the silicon adatom on the silicon-terminated (021) face of C49-phase HfSi$_2$ (ideal cut) was studied in r2SCAN + transition-state theory with r2SCAN vibrations (remark: this method missed its lab check on pure metals' adatoms; a lower path may exist; another, rearranged cut of this plane is lower; this ideal face wouldn't be stable in equilibrium), where its log10 of the defect diffusion coefficient in cm²/s at 300 °C perpendicular to [100] equals -13.1.
the gas-phase abstraction reaction of SiH(CH$_3$)$_3$ with OH to give SiH(CH$_2$)(CH$_3$)$_2$ and H$_2$O was studied in r2SCAN-D4//ωB97X-D3(BJ) (remark: the same calculation in ωB97M-V missed its lab check on activation energies), where its activation enthalpy at 298 K relative to the separated reactants on the doublet surface equals -25.3 kJ/mol.
cubic zinc-blende Al$_{0.75}$Sc$_{0.25}$N with 12.5% of the cations substituted by Gd (stress-free, one quasi-random Al30Sc12Gd6N48 cell) was studied in DFT (PBEsol) (remark: not checked against measurements), where its energy relative to the wurtzite phase equals 107.9 meV per formula unit.
A C atom (in a molecule with no bond to the surface; bonded to 3 F and C; one of 2 alike) of intact adsorbed hexafluoroacetylacetone (enol) on CH$_3$-terminated amorphous SiO$_2$ (4.1 Si-CH$_3$ nm⁻²) (coverage 0.69 per nm²) was studied in r2SCAN+rVV10 (remark: one small patch, and a learned potential made the glass; at best metastable, as a reacted form is lower), where its minimum bond distance r$_{min}$(C–F) equals 1.32 Å, its longest C-F bond distance equals 1.35 Å, its interatomic distance between bonded C atoms equals 1.54 Å and its height above the topmost non-hydrogen atom of the adsorbate-free surface equals 0.7 Å.
wurtzite GaN alloyed with In at 8.33% of the cation sites ((0001) film at +1% biaxial strain, one quasi-random Ga44In4N48 cell) was studied in DFT (PBEsol) (remark: not checked against measurements), where its longitudinal bulk acoustic wave velocity along the c axis, open circuit equals 7.56 km/s.
Within PBEsol on HSE06 geometries, interstitial technetium (Tc$_{\mathrm{i}}$) in silicon-I (charge 0, spin 1/2, about D2d symmetry, nucleus: Si with 4 Si at 2.36 Å, 6.08 Å from the atom with the most spin, mean of 8 alike) (remark: not a gapped ground state in this method; sensitive to the k-mesh; the isotropic part lacks core polarization) is found to have a Fermi-contact hyperfine coupling a for silicon-29 of -5.59 MHz and an axial spin-dipolar term b of the ²⁹Si A-tensor (A∥ = a$_{iso}$ + 2b) of -0.48 MHz.
Within RPBE ΔSCF on r2SCAN+rVV10 geometries, a W atom (in Cl4W; bonded to 4 Cl, and to Ni and Al of the surface) of reacted WCl6 (split into Cl4W (on Al and Ni) and 2 × Cl (on Al and Ni)) on bare NiAl(110) surface (coverage 1.08 per nm²) (remark: its lab check passed, but had no case like this; its calibration, in a metal, may not carry over; other products may be lower; less sure for a transition metal in a compound) is found to have a W 4f7/2 BE (vs. E$_F$, one-point calibration to experiment) of 31.91 eV.
Within r2SCAN ΔSCF on r2SCAN+rVV10 geometries, a C atom (in C2F3O2; bonded to 2 O and C) of reacted CF3COOH (split into C2F3O2 (on Ti) and H (on N)) on bare TiN(100) (coverage 0.86 per nm²) (remark: not checked against measurements; other products may be lower) is found to have a chemical shift of the carbon 1s binding energy relative to C with 2 O and one C as neighbours in CF$_3$COOH vapour after adding the work function of the surface without adsorbate of -6.02 eV, an initial-state component of the C 1s binding-energy shift with respect to C bonded to 2 O and another C in the free CF$_3$COOH molecule (vacuum-referenced by adding the adsorbate-free surface's work function) of -1.24 eV and a final-state contribution to the C 1s core-level shift relative to C bonded to 2 O and C in gas-phase CF$_3$COOH after adding the work function of the adsorbate-free surface of -4.78 eV.